Calculated properties

We ran optB88-vdW on a neutral Pd-site vacancy (next to 2 Ca, 2 Nb and 8 Pd) in intermetallic CaNbPd6 (space group P4/mmm) (simulation box of 32 atoms) (remark: doubtful) and found that its density of states within about 0.4 eV of the Fermi level is 0.402 states/eV per atom.
We ran PBEsol on Fe-site Ru in intermetallic ScFeIn5 (space group Pmmm) (on 1 of 4 sublattice sites) and found that its density of states within about 0.4 eV of the Fermi level is 0.502 states/eV per atom, its spin polarisation near the Fermi level is -7.59 %, its net spin moment of the cell is 0.942 μB and its largest spin moment on one atom is 1.779 μB.
We ran PBEsol on the cobalt antimonide Co17Sb (space group Amm2) (near configuration) and found that its density of states within about 0.4 eV of the Fermi level is 0.994 states/eV per atom, its spin polarisation near the Fermi level is -44.04 %, its net spin moment of the cell is 50.56 μB, its largest spin moment on one atom is 1.680 μB and its interaction energy of the pair (negative for attraction) is 0.787 eV.
When vanadium-site Nb in intermetallic VWRh6 (space group P-6m2) (on 1 of 6 sublattice sites) is calculated with GAM, the density of states within about 0.4 eV of the Fermi level is 0.757 states/eV per atom.
We ran HSE06 on a neutral Cu-on-Rh antisite (next to 4 Al and 4 Cu) in intermetallic Rh4CuAl3 (space group Pmmm) (simulation box of 32 atoms) and found that its density of states within about 0.4 eV of the Fermi level is 0.232 states/eV per atom.
When the calcium iron germanide CaFe6Ge6 (space group P6/mmm) is calculated with OFR2, the density of states within about 0.4 eV of the Fermi level is 0.764 states/eV per atom and the largest spin moment on one atom is 1.815 μB.
When Bi-site Si in intermetallic Ag4SnBi (space group F-43m) (on 1 of 4 sublattice sites) is calculated with PBEsol, the density of states within about 0.4 eV of the Fermi level is 0.342 states/eV per atom.
When the lanthanum rhodium boride La2Rh5B4 (space group Fmmm) is calculated with HSE06, the density of states within about 0.4 eV of the Fermi level is 0.252 states/eV per atom.
We ran TASK on a neutral interstitial O atom in L12 CrNi3 (simulation box of 32 atoms) and found that its density of states within about 0.4 eV of the Fermi level is 1.132 states/eV per atom, its spin polarisation near the Fermi level is 66.93 %, its net spin moment of the cell is 22.93 μB and its largest spin moment on one atom is 3.225 μB.
When Nb-site Hf (site 1 of 5) in Nb5V3C3N5 (space group P3m1) (20% Hf-doped) is calculated with r2SCAN, the density of states within about 0.4 eV of the Fermi level is 0.547 states/eV per atom.
When Cu-site Li (4-fold site) in strontium silver copper arsenide Sr2AgCu3As4 (space group C222) (on 1 of 9 sublattice sites) is calculated with PBEsol, the density of states within about 0.4 eV of the Fermi level is 0.327 states/eV per atom.
When a neutral H interstitial in La2Au6Al (space group P-3m1) (27-atom cell) is calculated with PBEsol, the density of states within about 0.4 eV of the Fermi level is 0.453 states/eV per atom.
When a neutral Mg vacancy (site 2 of 4) in Mg8YZn4 (space group C2/m) (52-atom cell) is calculated with HSE06, the density of states within about 0.4 eV of the Fermi level is 0.295 states/eV per atom.
We ran HSE03 on Ta-site La (site 2 of 2) in 1T'-tantalum ditelluride (space group C2/m) (11.1% La-doped) (remark: doubtful: the cells may differ in a second way, such as a distortion that only some of them made, so their differences needn't come from the stated change) and found that its density of states within about 0.4 eV of the Fermi level is 0.379 states/eV per atom.
When a neutral B interstitial in Ba2MoO4 (space group I4/mmm) (35-atom cell) is calculated with BLYP, the density of states within about 0.4 eV of the Fermi level is 0.375 states/eV per atom.
When As-site Ga (9-fold site) in hafnium molybdenum arsenide HfMoAs (space group P31m) (on 1 of 9 sublattice sites) is calculated with r2SCAN, the density of states within about 0.4 eV of the Fermi level is 0.558 states/eV per atom.